* HfTi2S6 (space group P-31m), -1.5% biaxial strain in the (0001) plane, other dimensions held: PET-MAD-S 1.6+D3(BJ) (machine-learned potential) (remark: without LO-TO splitting) highest zone-center phonon 388 cm-1
* YCo2P2 (space group I4/mmm): HSE12s (remark: without LO-TO splitting) highest zone-center phonon 397 cm-1
* Na3TeO3F3 (space group R3): MACE-MPA-0+D3(BJ) (machine-learned potential) (remark: without LO-TO splitting) highest zone-center phonon 748 cm-1
* ScZrTaO6 (space group P42nm), -2.4% biaxial strain in the (001) plane: DFT-r2SCAN (remark: without LO-TO splitting) highest zone-center phonon 869 cm-1
* ZrTi3N2 (space group Imma), at 8 GPa: DFT-PBEsol (remark: without LO-TO splitting) highest zone-center phonon 669 cm-1
* Mg2Rh3In (space group Cmmm): DFT-PBEsol (remark: without LO-TO splitting) highest zone-center phonon 311 cm-1
* La2Pt2Mg (space group Immm): DFT-r2SCAN (remark: without LO-TO splitting) highest zone-center phonon 259 cm-1
* NaCd2AlSe3S (space group Cm): DFT-r2SCAN (remark: without LO-TO splitting) highest zone-center phonon 423 cm-1